DFT results

r²SCAN+rVV10 with HSE06 band edges predicts that C2/m Sc2Si2O7(010) on C2/m In2Si2O7(010), fit 2 has a VBM of the film relative to the substrate of -0.0282 eV and a CBM of the film relative to the substrate of 1.58 eV.
dielectric-dependent PBE0 predicts that amorphous Mg2Y2O5 on GaN (remark: a learned potential made the glass) has a calculated insulator bandgap Eg of 5.67 eV.
r²SCAN+rVV10 with HSE06 band edges predicts that Ni(001) in contact with polar orthorhombic hafnia-structured ZrO2(110) has an Ec − EF at the interface of 2.49 eV. When Ni on ZrO2 is measured, the Schottky barrier for electrons is 3.2 eV (ALD film on (100) Si, internal photoemission).
r²SCAN+rVV10 with HSE06 band edges predicts that a BaSnO3(100)/AgAlO2(10-10) stack, fit 2 has a VBM of the film relative to the substrate of -0.932 eV and a CBM of the film relative to the substrate of -1.22 eV.
r²SCAN+rVV10 with HSE06 band edges predicts that Zr(0001) in contact with CaF2(111) has an Ec − EF at the interface of 2.63 eV.
r2SCAN gives W6RuC7 (P63/mmc) a bulk elastic modulus of 396 GPa.
r²SCAN+rVV10 gives a film of RuO2(100) on V(110) a work of separation of 6.05 J m-2, a shortest interfacial contact distance of 1.85 angstrom and a contact potential difference of 0.807 eV.
r²SCAN+rVV10 gives a film of LiF(100) on BaO(100) a work of separation of 0.647 J m-2, a shortest interfacial contact distance of 2.02 angstrom and a potential step due to the interface dipole of 0.995 eV.
r²SCAN+rVV10 gives a film of ZnO(11-20) on GaP(100) a work of separation of 1.57 J m-2, a shortest interfacial contact distance of 1.89 angstrom and a potential step due to the interface dipole of 0.411 eV.
r²SCAN+rVV10 gives a film of ZrW2(110) on cubic ZnS(110) a shortest interfacial contact distance of 2.35 angstrom and a potential step due to the interface dipole of -0.0799 eV.
r²SCAN+rVV10 predicts that P-6m2 WN(10-10) on I4/mmm PbF4(001) (remark: this method failed a lab check: work of separation) has a work of separation of 2.15 J m-2.
r²SCAN+rVV10 predicts that a film of cubic CdSe(110) on SrBiO3(010), fit 2 has a work of separation of 0.989 J m-2, a shortest interfacial contact distance of 2.20 angstrom and a potential step due to the interface dipole of 1.50 eV.
r²SCAN+rVV10 gives a vertical PtTeS/PtSSe heterostructure of monolayers an interlayer binding energy of 15.8 meV/Å^2, a vdW gap width of 3.29 angstrom and an interface dipole barrier of 0.298 eV.
r²SCAN+rVV10 predicts that tetraboron carbide (P-1) has a formation energy per atom of -0.13 eV atom⁻¹. Experimentally, B4C (R-3m) has a formation enthalpy of -71.55 kJ/mol, or -0.1483 eV/atom (298 K).
a dielectric-dependent hybrid + spin-orbit coupling gives the AgNbO3/NaTa0.25Sb0.75O3 heterojunction on LSAT(001) a VBM of the first layer relative to the second layer of 1.74 eV, a calculated Eg(first layer) of 2.04 eV and a calculated Eg(second layer) of 4.61 eV.
r²SCAN+rVV10 with HSE06 band edges gives an Y2SiO5(10-1)/monoclinic HfO2(11-1) stack a VBM of the film relative to the substrate of -1.01 eV and a CBM of the film relative to the substrate of -0.115 eV.
r²SCAN+rVV10 with HSE06 band edges gives the TiGe2(010)/BP(110) interface (remark: this method failed a lab check: a barrier's change between two metals on one substrate) an Ec − EF at the interface of 1.09 eV and an EF − Ev at the interface of 0.857 eV.
r²SCAN+rVV10 gives a film of ThN(100) on Ni3B(011) a work of separation of 3.51 J m-2, a shortest interfacial contact distance of 1.87 angstrom and a contact potential difference of -2.45 eV.
r²SCAN+rVV10 gives a film of Bi2O3(010) on GdTaO4(001) a work of separation of 0.859 J m-2, a shortest interfacial contact distance of 2.00 angstrom and a potential step due to the interface dipole of -1.41 eV.
G0W0 with spin-orbit coupling gives BeZnGe2As4 (I-4) a calculated band gap Eg of 1.36 eV.
r²SCAN+rVV10 with HSE06 band edges gives a BaS(100)/Lu2O3(100) stack a VBM of the film relative to the substrate of 1.53 eV and a CBM of the film relative to the substrate of -1.12 eV.
a dielectric-dependent hybrid + spin-orbit coupling gives the SrSnO3/LaInO3 heterojunction on LaInO3(001) (remark: this method failed a lab check: barrier for electrons) a CBM of the second layer relative to the first layer of 1.49 eV.
r²SCAN with HSE06 band edges gives the Au3Mn–amorphous HfO2 interface (remark: a learned potential made the glass; doubtful) an EF − Ev at the interface of 3.24 eV.
r²SCAN+rVV10 gives a film of Cu(111) on ThO2(111) (remark: this method failed a lab check: work of separation) a work of separation of 1.02 J m-2.
r²SCAN+rVV10 predicts that D023 ZrAl3 (I4/mmm) has a work of adhesion to Al(001) (r2SCAN+rVV10) of 3.18 J m-2 and a wetting ratio with the aluminum (001) surface calculated using r2SCAN with the rVV10 van der Waals correction of 1.30.
r²SCAN+rVV10 gives a film of CaF2(110) on cubic GaN(110) a work of separation of 0.916 J m-2, a shortest interfacial contact distance of 1.88 angstrom and a potential step due to the interface dipole of -1.61 eV.
r²SCAN+rVV10 with HSE06 band edges gives a RuSi(100)/OsSi(100) stack a VBM of the film relative to the substrate of -0.189 eV and a CBM of the film relative to the substrate of -0.287 eV.
r²SCAN+rVV10 predicts that a film of CaWO4(112) on LaVO4(001) has a work of separation of 0.906 J m-2, a shortest interfacial contact distance of 2.26 angstrom and a potential step due to the interface dipole of 0.370 eV.
HSE06 + spin-orbit coupling gives the Al0.25Ga0.75N/In0.375Ga0.625N heterojunction on ZnO(0001) a CBM of the second layer relative to the first layer of -1.15 eV, a calculated Eg(first layer) of 3.45 eV and a calculated Eg(second layer) of 1.87 eV.
r²SCAN+rVV10 with HSE06 band edges predicts that a CaTe(100)/LaOS(201) stack has a VBM of the film relative to the substrate of 0.718 eV and a CBM of the film relative to the substrate of 0.229 eV.
r²SCAN+rVV10 predicts that a film of La2O2S(0001) on SnSe(100) [Pnma] has a work of separation of 0.482 J m-2, a shortest interfacial contact distance of 2.25 angstrom and a potential step due to the interface dipole of -0.765 eV.
r²SCAN+rVV10 predicts that a film of BaZrO3(110) on InGaAs2(100) [zincblende (110)] has a work of separation of 1.24 J m-2, a shortest interfacial contact distance of 1.93 angstrom and a potential step due to the interface dipole of -1.47 eV.